α-cristobalite SiO2(101) with 4.9 single silanols per nm², reaction O-H* + Ni(iPr-amd)2 → O-Ni(iPr-amd)* + HiPr-amd (first ligand exchange; iPr-amd = N,N'-diisopropylacetamidinato), 1.63 nm² cell; rev-vdW-DF2//r²SCAN+rVV10 (remark: not checked against measurements; the path was followed in a higher electronic state); E(adsorbed products) − E(separated reactants), before desorption: -1.36 eV; energy of desorption of the gaseous product: 0.87 eV
hexagonal niobium nitride (P-6m2, No. 187), vacancy-mediated hafnium diffusion, occupying the Nb lattice site, associated with a missing Nb atom; optB86b-vdW on r²SCAN geometries (remark: not checked against measurements; activation energies built on it missed their lab check); activation energy for migration within the (001) plane: 3.08 eV; upper bound on the migration barrier for three-dimensional diffusion: 3.26 eV; E_saddle,max (solute hops) − E_min (solute–vacancy pair): 2.64 eV
Bi at the Mo(110)/α-quartz SiO2(0001) coincidence interface with O-terminated SiO2, site of lowest segregation energy, one solute atom per 1.19 nm², near-coincidence match of 17:6 surface cells, in-plane rotation 4.7°, misfit accommodated by straining SiO2 -0.9% and -4.3%; r²SCAN (remark: an idealized interface, with no sites tried inside the SiO2; the partner has distorted); minimum Bi-Mo distance from the solute: 2.83 angstrom; minimum Bi-O distance from the solute: 2.97 angstrom; minimum Bi-Si distance from the solute: 3.41 angstrom; atoms-in-molecules (AIM) charge of the Bi solute atom: 0.01 e; Voronoi atomic volume of segregated Bi: 18.1 Å³
F-substituted Zn2SnO4 (P4122) (1.56% O-site substitution, [F] = 7.7×10²⁰ cm⁻³), neutral dopants in a periodic supercell, site with 3 Zn and 1 Sn neighbours, lattice fixed at the undoped host's r2SCAN values, site symmetry 1, without spin-orbit coupling; TASK on r²SCAN geometries (remark: not checked against measurements; another form is close in energy, and other methods may prefer it); rigid-band E_F − E_CBM of the pure host at equal electron concentration: 0.888 eV; DOS at the Fermi level in the rigid-band approximation (undoped host, same electron density): 1.6e+21 per eV per cm³
reaction HCOOH* → HCO* + OH* on Ru(0001) precovered with 1.3 dmpd per nm², 1.59 nm² cell, dmpd: 2,4-dimethylpentadienyl; optB88-vdW//rev-vdW-DF2 (remark: not checked against measurements; an adsorbed state may be short-lived); Δ_rE for separately adsorbed species: -0.45 eV
wurtzite AlN (P63mc), Ca on Al's site next to Ca on Al's site, charge +1, spin 3/2, about C1 symmetry, nucleus: Al with 4 N at 1.86 to 1.90 Å, 3.92 Å from the atom with the most spin; PBEsol on HSE06 geometries (remark: the ground state is unsure); ²⁷Al nuclear quadrupole coupling constant (NQCC): 5.08 MHz; spin-up minus spin-down electron count in the atom's Voronoi cell: -0.002 electrons
copper (Fm-3m, No. 225), ordered substitutional alloy with Hf occupying 1/16 of the Cu sites, neutral Cu15Hf cell with Im-3m symmetry, [110] tension, lateral contraction and shears free to relax; r²SCAN; ΔV/V_0 at 1% tensile strain: 0.3 %; ΔV/V_0 at 2.5% tensile strain: 0.6 %; ΔV/V_0 at 3.8% tensile strain: 0.8 %; ΔV/V_0 at 4.4% tensile strain: 0.9 %; ΔV/V_0 at 5% tensile strain: 1.0 %; ΔV/V_0 at 5.5% tensile strain: 1.1 %
Ti_Mo in free-standing monolayer Janus 2H-MoSSe; dielectric-dependent range-separated hybrid r²SCAN (remark: such values missed their lab check); (+/0) donor level above the valence band: 0.30 eV; (+/0) donor level below the conduction band: 2.30 eV; (+1/0) transition level referenced to vacuum: -6.04 eV; (0/−) acceptor level above the valence band: 1.16 eV; (0/−) acceptor level below the conduction band: 1.44 eV; (0/-1) transition level referenced to vacuum: -5.18 eV
Ga_i at the a-SiO2/a-InGaZnO4 interface (model no. 2), d = 0.9 Å into a-InGaZnO4 (interface 2), coordination 5 O for charge +3 and 3 O + 1 Si for charge +1; TASK (remark: one site in one model; one charge is only metastable; the glass itself may hold the carrier; includes a wider rearrangement of the stack; not converged with the cell's size; its depth differs with its charge; the same calculation in HSE06 missed its lab check); +2/+1 trap level above the valence band edge of amorphous InGaZnO4: -0.41 eV
anatase (titanium dioxide), titanium-site copper, spin-polarized, total moment 4 μB at charge state +1 and 3 μB at charge state 0; DD-r²SCAN (remark: the same atoms are lower as another defect; such values missed their lab check); E_em for electron capture at q = +1 (vertical, if radiative): 1.84 eV
C interstitial near the SiO2/4H-SiC(1-100) interface, on the amorphous SiO2 side of interface 2 at 1.2 Å, 1 C + 3 Si neighbours in the +2 state and 4 Si in the -2 state; TASK (remark: one site in one model; includes a wider rearrangement of the stack; the defect moves or rebonds away from this site; the same calculation in HSE06 missed its lab check); defect level (-1/-2) above E_V of 4H-SiC: 2.85 eV
BN (F-43m), Ni on B's site, charge 0, spin 3/2, about Td symmetry, nucleus: N with 3 B at 1.53 Å and 1 Ni at 1.79 Å, 1.79 Å from the atom with the most spin, mean of 4 alike; r²SCAN on HSE06 geometries (remark: in a test radical the isotropic part was over 25% off the all-electron value); isotropic hyperfine parameter A_iso of ¹⁴N: 6.95 MHz; axial part b of the ¹⁴N hyperfine interaction (A∥ = a_iso + 2b): 4.09 MHz
amorphous In-Ga-Zn oxide (In:Ga:Zn = 10:1:1), O atom (of a hydroxyl; neighbours Zn at 1.93 Å (which has 5 O), In at 2.08 Å (6 O); H at 0.996 Å; 1.0 Å from the defect) at interstitial H (charge +1; as a hydroxyl; nearest metals In at 2.6 Å, In at 2.6 Å, Zn at 2.7 Å, In at 2.8 Å and In at 3.3 Å); r²SCAN with a full core hole (remark: such values missed their lab check; a learned potential made the glass); oxygen K-edge absorption threshold shift ΔE relative to the same atom in the absence of the defect: 2.08 eV; defect-induced shift of the same atom's O K-edge absorption centroid: 1.58 eV
amorphous In-Ga-Zn oxide (In:Ga:Zn = 1:2:1), Ga atom (bonded to 4 O at 1.82 to 1.86 Å), defect-free, quenched sample 7; LAK on r²SCAN geometries (remark: such values missed their lab check; a learned potential made the glass); ⁷¹Ga C_Q: 11.7 MHz
acetylacetone (enol) adsorbed on hydroxylated α-Al2O3(1-102), with 4.1 terminal OH and 4.1 bridging OH per nm², coverage 0.82 per nm², reacted: split into C5H7O2 (on Al) and H (on O), 1 O-H bond opened; rev-vdW-DF2//r²SCAN+rVV10 (remark: not checked against measurements; other products may be lower); E_ads for reactive adsorption from the gas phase (negative if exothermic): -1.56 eV
F-for-OH exchanged GaN(10-10) at 4.1 per nm², with one OH on each top Ga and one H on each top N before the exchange, A = 0.99 nm² per surface cell; r²SCAN+rVV10; number of back bonds broken in the simulation cell: 0
Ti(N(CH3)2)3Cp adsorbed on Si-terminated C54-TiSi2(111) precovered with 7.7 CH3 per nm², lateral cell area: 1.82 nm²; optB88-vdW//rev-vdW-DF2 (remark: the same calculation in rev-vdW-DF2 missed its lab check on clean surfaces); formation energy relative to gas-phase Ti(N(CH3)2)3Cp: -0.90 eV
4H-silicon carbide, pair made of carbon-site boron and silicon-site gallium, 4H polytype, charge -1, spin 1/2, on the hexagonal site of Si and the quasi-cubic site of C, about Cs symmetry, nucleus: Si with 3 C at 1.89 to 1.90 Å and 1 B at 1.91 Å, 1.91 Å from the atom with the most spin; HSE06 (remark: the isotropic part lacks core polarization); isotropic part of the ²⁹Si hyperfine tensor: 20.9 MHz; anisotropic HF interaction constant b for ²⁹Si (defined by A∥ = a + 2b): 0.92 MHz
monolayer Ga2Te3 in the α-In2Se3 structure, polar initial geometry, 4-coordinated metal lower and 6-coordinated metal upper, then relaxed; LDA (remark: not checked against measurements; rough, as the gap is nearly or fully closed; the polar form is unstable; another form is lower than the polar one); height difference h between the uppermost and lowermost atomic planes: 6.84 angstrom; middle-anion height above the mean metal plane: 0.426 angstrom; out-of-plane dipole moment per unit area P_2D (positive upward): -7.2 pC/m; step in the planar-averaged electrostatic potential, upper vacuum minus lower: -0.813 V
Al(N(CH3)2)2(Me-amd) adsorbed on Al/Cu-terminated θ-CuAl2(101), Me-amd: N,N'-dimethylacetamidinate; rev-vdW-DF2; minimum adsorbate–surface Al–Cu distance: 2.34 angstrom; d_min(Al_ads-Al_surf): 2.92 angstrom; minimum adsorbate–surface N–Al distance: 2.00 angstrom; r_max(Al–N), adsorbate-internal bonds: 1.97 angstrom; r_max(C–N), adsorbate-internal bonds: 1.49 angstrom; C-C bond length of the adsorbed species: 1.51 angstrom
Zr/Ir(111) (single adatom, B step, triangular microfacet); transition-state theory on RPBE with r²SCAN+rVV10's prefactor (remark: the same calculation in r2SCAN+rVV10 missed its lab check on barriers); single-path rate of terrace migration by hopping at 25 °C: 4.3e+06 s⁻¹; single-path rate of terrace migration by hopping at 100 °C: 6.2e+07 s⁻¹; single-path rate of terrace migration by hopping at 250 °C: 1.3e+09 s⁻¹; single-path rate of terrace migration by hopping at 400 °C: 7e+09 s⁻¹
bilayer of PtSSe (Se-Pt-S from the bottom) on H-MoTe2 sliding from AbA BcA to AbA CaB stacking, sites labeled bottom to top, uppercase for anions and lowercase for cations, strained to the same lattice parameter; HSE06-D3(BJ) on r²SCAN+rVV10 geometries (remark: not checked against measurements); Δ(V_vac,top − V_vac,bottom): 134.3 mV; switchable 2D polarisation (half the magnitude of the change in vertical dipole per unit area): 0.595 pC/m
bilayer of BiTeI (I-Bi-Te from the bottom) on BiTeI (Te-Bi-I from the bottom) in AbC CbA stacking, site letters run upward through the stack, cations lowercase and anions uppercase; HSE06-D3(BJ) on r²SCAN+rVV10 geometries (remark: not checked against measurements; sensitive to the layer spacing, which this method didn't relax); total energy relative to the AbC AcB stacking: 118.41 meV per unit cell
amorphous InGaZnO4 with 6.9 OH per nm², band of the bend of OH bonded to Ga and In (the higher in wavenumber of 2 such; one mode per cell) at the reacting site after the step O-H* + TiCl4 → O-TiCl3* + HCl, 1.2 nm² cell; rev-vdW-DF2 (remark: such values missed their lab check in r2SCAN+rVV10; one small patch, and a learned potential made the glass; the product may have lower forms); ν̃_harm: 1003 cm^-1
clean Al(111), surface Al atom (bonded to 8 Al, and to Mo of the adsorbate; 0.1 Å below the adsorbate-free surface's top heavy atom) beside reacted MoF6 (split into F4Mo (on Al) and 2 × F (on Al)), surface coverage 0.91 nm⁻²; PBEsol ΔSCF on r²SCAN+rVV10 geometries (remark: its lab check passed, but had no case like this; other products may be lower); Al 2p3/2 core-level binding energy relative to E_F (calibrated against one experimental peak): 72.29 eV; E_B(Al 2p3/2) − E_B(substrate Al 2p3/2): -0.35 eV
zinc-blende GaAs (F-43m), N on As's site next to a vacancy of As, charge +3, atom: Ga with 1 N at 1.97 Å and 2 As at 2.45 Å, 2.0 Å from the defect; r²SCAN ΔSCF (remark: such values missed their lab check, which had only other elements; one k-point can split like atoms by about 0.3 eV; less sure, as charge may have moved towards the hole); change in gallium 2p binding energy from its perfect-crystal value: 1.49 eV; core-hole screening component of the gallium 2p XPS chemical shift vs. the defect-free crystal: 0.11 eV
reaction Ni(dmap)2* → Ni(dmap)* + dmap* on Al-terminated NiAl(100), dmap: 1-dimethylamino-2-propoxide; RPBE//rev-vdW-DF2 (remark: this method puts whole depositions too far uphill; a bond is so stretched that an adsorbate may be little more than its pieces); Δ_rE for separately adsorbed species: -0.98 eV
hexagonal La2O3 (P-3m1), Co on La's site, charge 0, spin 2, about Cs symmetry, nucleus: La with 7 O at 2.33 to 2.76 Å, 3.34 Å from the atom with the most spin, mean of 2 alike; PBEsol on HSE06 geometries; spin-up minus spin-down electron count in the atom's Voronoi cell: 0.005 electrons
reaction Pt(CH2CHCH2)(CH2CHCH)* → Pt(CH2CHCH2)* + CH2CHCH* on Si-terminated PtSi(011) (axes b < a < c); harmonic transition-state theory on optB88-vdW//rev-vdW-DF2 (remark: the same calculation in rev-vdW-DF2 missed its lab check on barriers; the barrier may be far too high, as the path may not begin at the reactant's lowest pose); log10(k_f/s⁻¹) at 200 °C: 9.1; log10(k_f/s⁻¹) at 300 °C: 9.8; log10(k_f/s⁻¹) at 400 °C: 10.2; 300 °C reverse rate constant per site at unit coverages, log10(k/s⁻¹): 6.7
interstitial Na near the interface of HfO2/SiO2 on Si(001) (model 2), 2.8 Å into the amorphous SiO2 from interface 3, the second interface of SiO2 with HfO2, bonded to 2 O at charge +1; r²SCAN (remark: one site in one model; shallow levels aren't counted); charge state of lowest formation energy over the whole Si band gap: 1 e
amorphous In-Ga-Zn oxide (In:Ga:Zn = 2:3:1), Ga atom (bonded to 5 O; 3.51 Å from the defect) at an O vacancy (charge +2; the missing O was bonded to 1 In, 1 Ga and 1 Zn; nearest metals Zn at 1.7 Å, Ga at 1.9 Å, In at 2.3 Å, Ga at 3.5 Å and Ga at 3.8 Å); HSE06 on r²SCAN geometries (remark: such values missed their lab check; a learned potential made the glass); ⁷¹Ga C_Q: 13.0 MHz
α-AlF3(01-12) at its fivefold-coordinated site, reaction Al* + 3 F* + 3 Htfac(g) → Al vacancy + Al(tfac)3(g) + 3 HF(g) (tfac = trifluoroacetylacetonate) at a top Al atom (originally bonded to 5 F), A = 1.92 nm² per surface cell; ωB97M-V//r²SCAN+rVV10 (remark: r2SCAN+rVV10 missed its lab check on which materials etch); total reaction energy per atom removed: 3.96 eV